Formula & System & Functional & Remark & Total in-plane IR intensity per cell (both components added) [km/mol] \\
\hline
amorphous SiO$_{2}$ with 4.1 OH/nm² & band of the O-H stretch of hydrogen-bonded OH bonded to Si (the highest in wavenumber of 3 such; one mode per cell) at the reacting site before the step O-H* + (O)2Hf(NEtMe)2* → (O)3Hf(NEtMe)* + HNEtMe (earlier: Hf(NEtMe)4 binds at O-H and loses NEtMe as HNEtMe, then the grafted group loses NEtMe as HNEtMe to another O-H), 1.5 nm² cell & DFT (PBEsol) & not checked against measurements; one small patch, and a learned potential made the glass; rough, from few k-points & 1300 \\